First-principles data

clean Ru(0001), Cl atom (bonded to W, and to Ru of the surface; one of 2 alike) of intact adsorbed WCl5, at a coverage of 0.99/nm² by r²SCAN on r²SCAN+rVV10 geometries (remark: at best metastable, as a reacted form is lower) -> Cl Bader charge (ground state) -0.49 e, QTAIM charge of Cl in the presence of the core hole, including the hole's charge -0.02 e, number of electrons gained by the adsorbate on core-hole formation from Bader analysis, which overestimates the charge transfer 0.71
clean NiSi(010) slab (Miller indices referred to the Pnma cell with b shortest), Cl atom (in AlCl2; bonded to Al, and to Ni of the surface) of reacted AlMeCl2 (split into AlCl2 (on Ni and Si) and CH3 (on Si)), at a coverage of 0.89/nm² by r²SCAN on r²SCAN+rVV10 geometries (remark: the thin slab distorts; the surface is metastable, as it has a lower form; other products may be lower) -> Cl Bader charge (ground state) -0.74 e, QTAIM charge of Cl in the presence of the core hole, including the hole's charge -0.09 e, number of electrons gained by the adsorbate on core-hole formation from Bader analysis, which overestimates the charge transfer 0.52
Si(100)-(2×1) slab with one OH at the same end of every dimer in a row and one H at the opposite end, Cl atom (in BCl2; bonded to B; one of 2 alike) of reacted BCl3 (split into BCl2HO (with OH from the slab, with no bond to the surface) and Cl (on Si)), at a coverage of 0.85/nm² by r²SCAN on r²SCAN+rVV10 geometries (remark: other products may be lower) -> Cl Bader charge (ground state) -0.72 e, QTAIM charge of Cl in the presence of the core hole, including the hole's charge 0.06 e, number of electrons gained by the adsorbate on core-hole formation from Bader analysis, which overestimates the charge transfer 0.14
bare monoclinic-phase HfO$_2$ (001) substrate, Cl atom (bonded to 2 Hf of the surface) of reacted SiMe3Cl (split into C3H9Si (on O) and Cl (on Hf)), at a coverage of 0.95/nm² by r²SCAN on r²SCAN+rVV10 geometries (remark: the surface is metastable, as it has a lower form; other products may be lower) -> Cl Bader charge (ground state) -0.68 e, QTAIM charge of Cl in the presence of the core hole, including the hole's charge 0.04 e, number of electrons gained by the adsorbate on core-hole formation from Bader analysis, which overestimates the charge transfer 0.23
clean Mo(110), Cl atom (bonded to Al) of intact adsorbed AlCl3, at a coverage of 0.89/nm² by r²SCAN on r²SCAN+rVV10 geometries (remark: at best metastable, as a reacted form is lower) -> Cl Bader charge (ground state) -0.81 e
monoclinic ZrO$_2$, Cl dopant on an O site complexed with an interstitial H atom (Cl$_{\mathrm{O}}$–H$_{\mathrm{i}}$), charge +2, on the O site with 3 Zr at 2.05 to 2.16 Å, atom: Cl with 5 Zr at 2.44 to 3.29 Å and 9 O at 2.64 to 3.08 Å, part of the defect by r2SCAN meta-GGA -> net Bader charge on Cl in the ground state -0.68 e
pristine RuAl(110), Cl atom (bonded to Al, and to Ru of the surface) of intact adsorbed AlMe2Cl, at a coverage of 1.00/nm² by r²SCAN on r²SCAN+rVV10 geometries (remark: at best metastable, as a reacted form is lower) -> Cl Bader charge (ground state) -0.74 e, QTAIM charge of Cl in the presence of the core hole, including the hole's charge -0.10 e, number of electrons gained by the adsorbate on core-hole formation from Bader analysis, which overestimates the charge transfer 0.53
0.25 ML O(fcc)/Ir(111)-(2×2), Cl atom (bonded to W; Cl-W 2.26 Å; one of 2 alike) of intact adsorbed WCl5, at a coverage of 0.98/nm² by r²SCAN on r²SCAN+rVV10 geometries (remark: a bond of the surface opens) -> Cl Bader charge (ground state) -0.43 e, QTAIM charge of Cl in the presence of the core hole, including the hole's charge 0.06 e, number of electrons gained by the adsorbate on core-hole formation from Bader analysis, which overestimates the charge transfer 0.88
α-cristobalite SiO2(101) with 4.9 single silanols per nm², Cl atom (bonded to 2 Al) of intact adsorbed Al2Cl6, coverage 0.61 per nm² by r²SCAN on r²SCAN+rVV10 geometries (remark: partly dissociated, with a bond stretched by over 18%; at best metastable, as a reacted form is lower) -> Cl Bader charge (ground state) -0.82 e, QTAIM charge of Cl in the presence of the core hole, including the hole's charge -0.06 e, number of electrons gained by the adsorbate on core-hole formation from Bader analysis, which overestimates the charge transfer 0.06
a-InGaZnO$_4$ (6.9 OH/nm²), Cl atom (bonded to Si; accepting an H bond from O; one of 3 alike) of intact adsorbed SiCl4, at a coverage of 0.86/nm² by r²SCAN on r²SCAN+rVV10 geometries (remark: one small patch, and a learned potential made the glass; the surface is metastable, as it has a lower form; at best metastable, as a reacted form is lower) -> Cl Bader charge (ground state) -0.75 e, QTAIM charge of Cl in the presence of the core hole, including the hole's charge 0.01 e, number of electrons gained by the adsorbate on core-hole formation from Bader analysis, which overestimates the charge transfer 0.16, range of initial-state Cl 2p3/2 core-level shifts among like atoms (max − min) 0.20 eV
clean Co(0001), Cl atom (in Cl3Hf; bonded to Hf, and to Co of the surface) of the adsorbed product of the step HfCl4 → HfCl3* + Cl*, at a coverage of 1.19/nm² by r²SCAN on r²SCAN+rVV10 geometries (remark: the product may have lower forms) -> Cl Bader charge (ground state) -0.62 e, QTAIM charge of Cl in the presence of the core hole, including the hole's charge -0.01 e, number of electrons gained by the adsorbate on core-hole formation from Bader analysis, which overestimates the charge transfer 0.61
amorphous Al$_2$O$_3$ with 7.2 F atoms/nm², Cl atom (bonded to Si, and to Al of the surface) of intact adsorbed SiH2Cl2, at a coverage of 0.90/nm² by r²SCAN on r²SCAN+rVV10 geometries (remark: one small patch, and a learned potential made the glass; the surface is metastable, as it has a lower form) -> Cl Bader charge (ground state) -0.77 e, QTAIM charge of Cl in the presence of the core hole, including the hole's charge -0.01 e, number of electrons gained by the adsorbate on core-hole formation from Bader analysis, which overestimates the charge transfer 0.10
bare CoSi2(111), ending in a Si-Co-Si trilayer, Cl atom (in Cl3Ta; bonded to Ta, and to Si of the surface) of reacted TaCl5 (split into Cl3Ta (on Co and Si), Cl (on Si) and Cl (on Co and Si)), coverage 0.91 per nm² by r²SCAN on r²SCAN+rVV10 geometries (remark: other products may be lower) -> Cl Bader charge (ground state) -0.69 e, QTAIM charge of Cl in the presence of the core hole, including the hole's charge -0.08 e, number of electrons gained by the adsorbate on core-hole formation from Bader analysis, which overestimates the charge transfer 0.59